Calculated properties

Within r²SCAN shifted to the HSE06 gap, KRhVS3 in P21/m is found to have a 589 nm absorption coefficient due to k-conserving transitions of 39 per μm.
Within r²SCAN with HSE06 band edges, the point defect Fe<sub>Hf</sub> in ordered Hf<sub>0.5</sub>Zr<sub>0.5</sub>O<sub>2</sub> in Cmmm is found to have a transition level ε(2-/3-) measured down from the CBM of 0.11 eV.
As measured, Tb (P63/mmc) has a = 3.6, c = 5.69 Å (hexagonal). hexagonal close-packed Tb was studied in PBE0, where its length of lattice vector a equals 3.651 Å and its lattice parameter c equals 5.828 Å.
Within HSE, MoNaO<sub>6</sub>Sr<sub>3</sub> in C2/c is found to have a calculated bandgap of 1.6 eV.
La<sub>2</sub>SrY in R-3m was studied in r²SCAN, where its EFG asymmetry parameter η at the Y site equals 0.00.
Within r²SCAN+rVV10, Ba<sub>2</sub>MgPt in P3m1 is found to have a ρ × λ (worst axis) of 247 ×10⁻¹⁶ Ω m² and a spin polarization P of the electric current of 39 %.
Within r²SCAN+rVV10 with HSE06 band edges, F-43m SiC(110) on a R-3 BiI<sub>3</sub>(01-12) substrate (remark: this method missed its lab check) is found to have a barrier height for electrons going from BiI<sub>3</sub> to SiC of -0.02 eV.
TlMoHBr6 in C2 was studied in r²SCAN+U+rVV10 shifted to the HSE06 gap, where its 589 nm absorption coefficient due to k-conserving transitions equals 15 per μm.
Pd<sub>2</sub>RhTi<sub>3</sub> in Pmmm was studied in r²SCAN, where its magnetization equals 0.27 T and its spin polarisation at the Fermi level equals 14 %.
Within r²SCAN with HSE06 band edges, gadolinium on the dysprosium site (GdDy) in hexagonal Dy3CuGeSe7 in P63, hexagonal (defect formation energy minimized over growth conditions) is found to have a defect formation energy at mid-gap of -0.04 eV.
Within r²SCAN, amorphous Sc0.9Mg0.1O1.45 on monolayer MoTe2 (remark: a learned potential made the glass; this method failed its lab check) is found to have a density of the insulating layer of 3.654 g/cm^3 and an electronic dielectric constant of the gate insulator of 4.114.
Within r²SCAN with spin–orbit coupling, CaFeGe<sub>2</sub>Ru in I-4m2 is found to have an orbital magnetic moment of ruthenium with spins along c of -0.013 Bohr magnetons and an orbital moment per Fe atom (M ∥ a) of 0.068 Bohr magnetons.
U4Os7Ge6 in Im-3m was studied in r²SCAN, where its Ge-site V<sub>zz</sub> equals 0.15 ×10²¹ V/m², its magnitude of e²qQ/h at the Ge site equals 0.691 MHz and its position of the highest-frequency peak in the germanium NQR spectrum equals 0.115 MHz.
FeIr<sub>5</sub>Sc<sub>6</sub> in Immm was studied in r²SCAN, where its free-carrier plasma frequency equals 3.31 eV, its Fermi-surface rms average of v<sub>F</sub> equals 5.87 ×10⁵ m/s, its bulk resistivity × electron mean free path equals 27.9 ×10⁻¹⁶ Ω m², its minimum plasma frequency equals 2.61 eV, its maximum plasma frequency equals 3.65 eV and its ρλ product along the best axis equals 23.1 ×10⁻¹⁶ Ω m².
Within r²SCAN+rVV10, ErP<sub>2</sub>Se<sub>6</sub>Tl in P2<sub>1</sub> is found to have a single-axis rms displacement u<sub>rms</sub> (Tl, 298 K) of 0.162 Å, a single-axis rms displacement u<sub>rms</sub> (Er, 298 K) of 0.104 Å, a single-axis rms displacement u<sub>rms</sub> (P, 298 K) of 0.100 Å and a single-axis rms displacement u<sub>rms</sub> (Se, 298 K) of 0.117 Å.
Within r²SCAN with spin–orbit coupling, Al<sub>5</sub>InTi<sub>6</sub> in Immm is found to have a MAE/V of 0.0041 MJ/m³ and a magnetocrystalline anisotropy energy of 0.0008 meV per magnetic atom.
GeMn in P6<sub>3</sub>/mmc was studied in r²SCAN with spin–orbit coupling, where its MAE/V equals -0.057 MJ/m³ and its magnetocrystalline anisotropy energy equals -0.012 meV per magnetic atom.
Within r²SCAN with spin–orbit coupling, MnRu<sub>2</sub>Sn in P4/mmm is found to have a MAE/V of 0.019 MJ/m³ and a magnetocrystalline anisotropy energy of 0.0073 meV per magnetic atom.
PbDyAgCl6 in P-31c was studied in r²SCAN+rVV10 (remark: 4f levels left out), where its calculated fundamental gap including spin–orbit effects equals 2.77 eV and its calculated minimum vertical band gap in the presence of SOC equals 2.77 eV.
Within r²SCAN, AuIr<sub>2</sub>Mg<sub>8</sub> in C2/m is found to have an Ir-site V<sub>zz</sub> of -9.03 ×10²¹ V/m², an EFG asymmetry parameter η at the Ir site of 0.52, a magnitude of e²qQ/h at the Ir site of 178 MHz, a position of the highest-frequency peak in the iridium NQR spectrum of 93.1 MHz, an Au-site V<sub>zz</sub> of 15.9 ×10²¹ V/m² and an EFG asymmetry parameter η at the Au site of 0.99.
Within r²SCAN, InLaPt<sub>2</sub> in P6<sub>3</sub>/mmc is found to have a Pt-site V<sub>zz</sub> of 4.56 ×10²¹ V/m² and an EFG asymmetry parameter η at the Pt site of 0.00.
Ge<sub>4</sub>Ir in P3<sub>1</sub>21 was studied in r²SCAN, where its Ir-site V<sub>zz</sub> equals 4.61 ×10²¹ V/m², its EFG asymmetry parameter η at the Ir site equals 0.34, its magnitude of e²qQ/h at the Ir site equals 91.0 MHz and its position of the highest-frequency peak in the iridium NQR spectrum equals 46.4 MHz.
C on O's site in amorphous GeO2 (mean over sites) was studied in HSE (remark: this method failed its lab check; a learned potential made the glass; only 2 of 6 sites gave a value), where its effective Hubbard U in charge state 0 equals -0.93 eV.
Within r²SCAN with spin–orbit coupling, Fe3Al2 in Fdd2 is found to have a MAE/V of 0.44 MJ/m³, a magnetocrystalline anisotropy energy of 0.058 meV per magnetic atom, an anisotropy field B<sub>a</sub> of 0.82 T, a magnetic hardness parameter κ of 0.56 and a BH_max limit of 355 kJ/m³.
P-type carriers in CdI2-type NiO<sub>2</sub> was studied in HSE06 with spin–orbit coupling, where its peak thermoelectric power factor per relaxation time at 300 K equals 31 ×10¹⁰ W/(m K² s), its peak thermoelectric power factor per relaxation time at 600 K equals 57 ×10¹⁰ W/(m K² s) and its peak thermoelectric power factor per relaxation time at 900 K equals 75 ×10¹⁰ W/(m K² s).
Sb(0001) on SnO(001) (litharge structure) was studied in r²SCAN+rVV10, where its interface distance d<sub>int</sub> equals 2.93 Å.
Pt<sub>4</sub>Rh<sub>3</sub>V<sub>2</sub> in C2/m was studied in r²SCAN with spin–orbit coupling, where its m<sub>L</sub>(V) with the spin axis along [−0.43 0 1] equals 0.011 Bohr magnetons.
Within r²SCAN with spin–orbit coupling, tetradymite (Bi<sub>2</sub>STe<sub>2</sub>) (remark: The undoped crystal's own electrons and holes change the coefficient by 10 μV/K or more up to 10¹⁸ per cm³ at 300 K, up to 10¹⁹ at 600 K and up to 10²⁰ at 900 K, and the second set's often at heavier doping and lower temperature too. Those values, of which some even have their sign reversed, hang on the gap, and on giving electrons and holes the same relaxation time. r2SCAN usually makes a gap too narrow. HSE06 gives these bands a gap of 0.18 eV) is found to have an undoped conductivity σ along lattice vector c divided by scattering time τ at 600 K of 0.20 ×10¹⁸ per Ω m s.
BaGaMg<sub>2</sub>Pt in I4mm was studied in r²SCAN, where its Pt-site V<sub>zz</sub> equals -20.6 ×10²¹ V/m² and its EFG asymmetry parameter η at the Pt site equals 0.00.
Within r²SCAN, As<sub>3</sub>MnS<sub>6</sub>Tl in P31c is found to have an rms thermal displacement of S atoms parallel to c at 298 K of 0.118 Å and a r.m.s. amplitude of thermal vibration of S transverse to the c-axis at T = 298 K of 0.158 Å.
Within r²SCAN, a nearest-neighbor V<sub>O</sub>–V<sub>O</sub> pair in theta-Al<sub>2</sub>O<sub>3</sub> in C2/m (remark: v_O–v_O(+4) is lower with its parts further apart; v_O–v_O(+4) may not be converged) is found to have a transition level ε(4+/2+) measured from the VBM of 1.56 eV.
Within r²SCAN with HSE06 band edges, the point defect Mn<sub>Al</sub> in Al<sub>2</sub>Se<sub>3</sub> in Cc (Wyckoff position 4a at (0, 0.07, 0), chemical potentials most favourable to the defect) is found to have a defect formation energy at mid-gap of -0.01 eV.